Computed values

Formula  Space group  Case  Method  Remark  Result
molybdenum ditelluride  -  2D slab, bilayer, parallel stacking, Te over Te  HSE06  -  electron affinity 3.65 eV
Pb3CdS4  R-3m  -  PBEsol  doubtful  mean electron effective mass 0.24 m_e
GeSi3  P3m1, no. 156  -  PBEsol  -  density 3.159 g/cm³; mean distance to the nearest neighbour 2.367 Å; lattice constant a 3.863 Å; lattice constant c 6.380 Å; mean distance from Ge to its 4 nearest neighbours 2.388 Å
bismuth(III) sulfide  -  2D slab, 2L, θ = 180°, S atop Bi  PET-MAD-S 1.6+D3(BJ) (machine-learned potential)  -  binding energy of the two layers 0.322 J/m²
SnBiSbS4  -  2D slab, two monolayers stacked with a 180° twist, sulfur above sulfur  PBE0@PBE  -  theoretical smallest direct gap 1.659 eV
SiGeC6  P-4m2  2 + 2 superlattice  PBEsol  -  volume 8.4 Å³/atom
gallium(II) sulfide  -  2D slab  PBE+D3  -  electron affinity 3.50 eV
PtSSe  -  sheet, two layers, turned 180°, Se over Pt  PBE  doubtful  electron affinity 5.43 eV
HfZrTiSnO8  C222, no. 21  (2,2) superlattice  PBEsol  -  mean electron effective mass 1.96 m_e
Zn4TeSeS2  P-4m2  3 + 3 superlattice  HSE06@PBE  -  theoretical band gap 1.74 eV
HgZnSeS  P3m1, no. 156  -  PBEsol  doubtful: the gap is so narrow that the bands may be inverted  mean electron effective mass 0.03 m_e
CdHgS2  Pmn21, no. 31  -  Stillinger-Weber (force field)  -  volume 25.0 Å³/atom
Mg3Zn3SSe5  Cm  1 + 1 superlattice  r2SCAN  -  volume 23.9 Å³/atom
TiPtGe2  Pmn21, no. 31  -  optB88-vdW  -  volume 17.3 Å³/atom
Sn2SiGeC4  P3m1  1 + 1 superlattice  PBEsol+D3(BJ)  -  mean electron effective mass 0.32 m_e
WSSe  -  2D slab  LDA+SOC  doubtful: it includes the strain energy of another functional's geometry  formation energy -0.73 eV/atom